Computed values

According to rev-vdW-DF2, adsorbed CH2NH on Al/Ru-terminated RuAl(110) (remark: this method missed its lab check on binding energies) has an adsorption free energy in the harmonic approximation at 200 °C and 10 Pa of -0.63 eV, an adsorption free energy in the harmonic approximation at 300 °C and 10 Pa of -0.36 eV and an adsorption free energy in the harmonic approximation at 400 °C and 10 Pa of -0.09 eV.
At the level of a mean-field microkinetic model on rev-vdW-DF2 (worse than guessing on published processes), thermal ALD of CuAl2 on Al/Cu-terminated θ-CuAl2(101) from Cu(P(CH3)3)(acac), then Al(C2H5)3 (doses: 10 Pa for 2 s then 100 Pa for 10 s, with 5 s purges, acac: acetylacetonate) (remark: this model missed its lab check; growth from the precursor alone may be false; the precursor already loosens a ligand as it lands; the model has no sink for the precursor's carbon, so any that stays limits growth; saturation is unsure, as dense layers rebuild the surface; no growth of CuAl2, with solid C favoured; that may be false, as this functional puts deposition too far uphill; the co-reactant alone keeps depositing its own metal; not yet steady) shows a net per-cycle Al growth at 300 °C of 0.013 atoms/nm², a net per-cycle Cu growth at 300 °C of 0.028 atoms/nm², a net per-cycle Al growth at 400 °C of 0.039 atoms/nm² and a net per-cycle Cu growth at 400 °C of 0.00 atoms/nm².
At the RPBE level, substitutional Mn on Ir sites at the IrAl(110)/TaN(0001) interface (WC-type TaN, Ta-terminated) (one impurity atom per 1.14 nm², near-coincidence match of 9:16 surface cells, in-plane rotation 5.9°, misfit accommodated by straining TaN -0.4% and -4.2%) (remark: the same calculation in r2SCAN missed its lab check; an idealized interface, with no sites tried inside the TaN; the conductor would break within itself first) shows a free-surface minus interface segregation energy per solute atom (Rice-Wang, negative = embrittling), with the solute on the IrAl fracture surface of -0.39 eV.
According to DD-RSH-CAM, I on P's site in zinc-blende GaP (space group F-43m) (remark: a charge may not be stable) has a double donor level (+2/+1) above Ev of 1.77 eV, a double donor level (+2/+1) below Ec of 0.54 eV, a donor level (+1/0) above Ev of 1.83 eV and a donor level (+1/0) below Ec of 0.48 eV.
According to r2SCAN on HSE06 geometries, Y on Ti's site in anatase TiO2 (space group I41/amd) (charge 0, spin 1/2, about C2v symmetry, nucleus: O with 3 Ti at 1.91 to 2.00 Å, 2.67 Å from the atom with the most spin, mean of 4 alike) (remark: a lower, rearranged state exists) has a N↑ − N↓ in the atom's Voronoi cell of 0.046 electrons.
According to harmonic transition-state theory on optB88-vdW//rev-vdW-DF2, Co(CH2CHCH2)(CO)3* → Co(CO)3* + CH2CHCH2* on Cl-precovered (6.4 nm⁻²) Co/Si-terminated CoSi(100) (A = 1.56 nm²) (remark: the same calculation in rev-vdW-DF2 missed its lab check on clean surfaces' barriers; the surface itself rearranges; the layer rearranges into a higher form than its reference, and a lower one may exist; only an estimate, as no saddle converged; may be too fast, as any rise to the separated fragments isn't counted) has a log10 k_fwd (s⁻¹) at 200 °C of -3.2, a log10 k_fwd (s⁻¹) at 300 °C of -0.2, a log10 k_fwd (s⁻¹) at 400 °C of 2.0 and a common logarithm of the reaction probability per surface collision from the gas phase at 300 °C, layer blocking not included of -16.0.
At the r2SCAN level, Fe on Ga's site next to a vacancy of N in wurtzite GaN (space group P63mc) (in its lowest form at each charge) (remark: not checked against measurements) shows a ΔV_rel (q = -1, EF = EV) of -5.5 Å³, a relaxation volume in charge state -1 with the Fermi level at the conduction band minimum of -11.2 Å³, a strain derivative of the defect formation energy, dE_f/dε, for biaxial tension in the (001) plane, q = -1, EF at the VBM of 16 meV/% and a strain coefficient of the formation energy for uniaxial stress along [100], tension positive, charge state q = -1, EF = VBM of 5 meV/%.
At the rev-vdW-DF2//r2SCAN+rVV10 level, the reaction NH2* + H* → NH3(g) (recombinative desorption) at two neighbouring top atoms (In-NH2 and In-H) on otherwise hydrogen-covered InN(0001) surface (θ_H = 0.75 ML, cell area 1.30 nm²) (remark: not checked against measurements; a structure isn't fully relaxed; its electronic state is in doubt; the surface rearranged as it relaxed) shows a surface reaction energy excluding product desorption of -0.33 eV and an energy needed to release the adsorbed product into the gas phase of 1.25 eV.